Computed values

A neutral Cu-on-In antisite in La3Pd2CuIn3 (P31m) (27-atom cell, from the pure elements) was studied in DFT-r2SCAN, where its formation energy equals 1.36 eV. A neutral N monovacancy (V$_{\mathrm{N}}$) (site 2 of 3) in orthorhombic Ga$_{4}$N$_{3}$As (Pmn2$_{1}$, no. 31) (32-atom cell, μ$_{i}$ = μ$_{i}$(pure element)) was studied in PET-MAD-S 1.6 (machine-learned potential), where its formation energy equals 3.06 eV. A neutral Ga monovacancy (V$_{\mathrm{Ga}}$) (next to 3 P and 1 Sb) in triclinic Ga$_{2}$In$_{4}$P$_{3}$Sb$_{3}$ (P1, no. 1) (36-atom cell, μ$_{i}$ = μ$_{i}$(pure element)) was studied in DFT-r2SCAN, where its formation energy equals 2.15 eV. A neutral Si-on-Cu antisite (Si$_{\mathrm{Cu}}$) (site 1 of 3) in trigonal Cu$_{3}$NiSr$_{2}$Si$_{2}$ (P3m1, no. 156) (32-atom cell, μ$_{i}$ = μ$_{i}$(pure element)) was studied in r2SCAN+rVV10 (remark: doubtful: it includes the strain energy of another functional's geometry), where its formation energy equals 0.27 eV. Within DFT-r2SCAN, a neutral Zn monovacancy (V$_{\mathrm{Zn}}$) in tetragonal ZnRuTi$_{2}$ (P4/mmm, no. 123) (32-atom cell, μ$_{i}$ = μ$_{i}$(pure element)) is found to have a formation energy of 2.00 eV. Within DFT-HSE06, neutral interstitial Ba (Ba$_{\mathrm{i}}$) in tetragonal Sn$_{3}$GaMg$_{4}$Ba$_{2}$ (P-4m2, no. 115) (30-atom cell, μ$_{i}$ = μ$_{i}$(pure element)) (remark: doubtful: it includes the strain energy of another functional's geometry) is found to have a formation energy of 1.67 eV. Within DFT-PBEsol, a neutral C interstitial in La4Pt (I4/m) (25-atom cell, from the pure elements) is found to have a formation energy of 0.11 eV. Within DFT-r2SCAN, a neutral Rh-on-Te antisite (Rh$_{\mathrm{Te}}$) in a sheet of GeRhTe$_{3}$ (30-atom cell, μ$_{i}$ = μ$_{i}$(pure element)) (remark: doubtful: a missing or small moment may come from starting with too little spin, or none) is found to have a formation energy of 2.72 eV. A neutral Mo-on-W antisite (Mo$_{\mathrm{W}}$) in tetragonal Mo$_{5}$W$_{2}$Nb (I4/mmm, no. 139) (32-atom cell, μ$_{i}$ = μ$_{i}$(pure element)) was studied in DFT-PBEsol, where its formation energy equals 0.04 eV. A neutral P monovacancy (V$_{\mathrm{P}}$) (site 4 of 5) in triclinic ordered Ta$_{0.25}$Nb$_{0.75}$P (P1, no. 1) (32-atom cell, μ$_{i}$ = μ$_{i}$(pure element)) was studied in r2SCAN+SOC (remark: doubtful: it includes the strain energy of another functional's geometry), where its formation energy equals 4.42 eV. Within r2SCAN+D3(BJ)+SOC, neutral interstitial In (In$_{\mathrm{i}}$) in tetragonal In$_{3}$PtMg$_{12}$ (P4/mmm, no. 123) (32-atom cell, μ$_{i}$ = μ$_{i}$(pure element)) (remark: doubtful: it includes the strain energy of another functional's geometry) is found to have a formation energy of 1.02 eV. Within DFT-PBEsol, a neutral interstitial N atom (N$_{\mathrm{i}}$) in trigonal Cu$_{4}$Ag$_{5}$ (P-3m1, no. 164) (36-atom host supercell, Cu-rich regime) is found to have a formation energy of 0.88 eV. Within PET-MAD-S 1.6 (machine-learned potential), a neutral Cu monovacancy (V$_{\mathrm{Cu}}$) in monoclinic AlCu$_{2}$Ni$_{6}$Ca$_{3}$ (C2/m, no. 12) (36-atom cell, μ$_{i}$ = μ$_{i}$(pure element)) is found to have a formation energy of 1.30 eV. A neutral Sn-on-Sb antisite (Sn$_{\mathrm{Sb}}$) in monoclinic BiSn$_{2}$SbSe$_{5}$ (Cm, no. 8) (36-atom cell, μ$_{i}$ = μ$_{i}$(pure element)) was studied in DFT-PBEsol, where its formation energy equals -0.42 eV. Within r2SCAN+rVV10, a neutral interstitial O atom (O$_{\mathrm{i}}$) in hexagonal In$_{5}$Sr (P6/mmm, no. 191) (36-atom host supercell, Sr-rich regime) (remark: doubtful) is found to have a formation energy of -2.95 eV. A neutral Si vacancy (site 3 of 6) in SnSi6 (C2/m) (42-atom cell, Sn-rich) was studied in DFT-HSE06 (remark: doubtful: it includes the strain energy of another functional's geometry), where its formation energy equals 2.76 eV. Within rVV10, a neutral Hf monovacancy (V$_{\mathrm{Hf}}$) (next to 5 Bi, 3 Hf and 1 Ti) in orthorhombic ordered Hf$_{0.75}$Ti$_{0.25}$Bi (Pmmn, no. 59) (32-atom cell, μ$_{i}$ = μ$_{i}$(pure element)) is found to have a formation energy of 2.02 eV. A neutral P monovacancy (V$_{\mathrm{P}}$) (site 1 of 2) in hexagonal Ga$_{3}$P$_{2}$As (P6$_{3}$mc, no. 186) (36-atom cell, μ$_{i}$ = μ$_{i}$(pure element)) was studied in DFT (LDA) (remark: doubtful: it includes the strain energy of another functional's geometry), where its formation energy equals 3.56 eV. A neutral Ti-on-Nb antisite (Ti$_{\mathrm{Nb}}$) (next to 4 Nb and 10 Ti) in monoclinic Mo$_{2}$Nb$_{5}$Ti$_{5}$ (C2/m, no. 12) (36-atom cell, μ$_{i}$ = μ$_{i}$(pure element)) was studied in rev-vdW-DF2 (remark: doubtful: it includes the strain energy of another functional's geometry), where its formation energy equals 0.11 eV. Within optB88-vdW, a neutral Y-on-Bi antisite (site 2 of 4) in Y4Rh3Bi8 (P-4m2) (30-atom cell, from the pure elements) (remark: doubtful: it includes the strain energy of another functional's geometry) is found to have a formation energy of -0.52 eV. A neutral Au vacancy in AgAuS (P21/m) (36-atom cell, from the pure elements) was studied in rev-vdW-DF2 (remark: doubtful: it includes the strain energy of another functional's geometry), where its formation energy equals 0.72 eV. Within DFT-PBEsol, a neutral Ga-on-As antisite (site 2 of 4) in In7GaP2As6 (Pmm2) (32-atom cell, from the pure elements) (remark: doubtful) is found to have a formation energy of 1.74 eV. A neutral Zn-on-Cd antisite (site 3 of 5) in Cd5Zn2S6Se (R3m) (42-atom cell, from the pure elements) was studied in DFT-PBEsol, where its formation energy equals -0.33 eV. Within DFT-PBEsol, a neutral P-on-As antisite (P$_{\mathrm{As}}$) in hexagonal ordered SrAuP$_{0.5}$As$_{0.5}$ (P-6m2, no. 187) (24-atom cell, μ$_{i}$ = μ$_{i}$(pure element)) is found to have a formation energy of -0.12 eV.